First-principles data

## a single Ir adatom on Cu(110) under 1.5% of biaxial compression
r2SCAN+rVV10 results
remark: this method missed its lab check on metal adatoms; one such structure, met by chance
adsorption energy from the free atom, once it has entered or rearranged the surface: -6.196 eV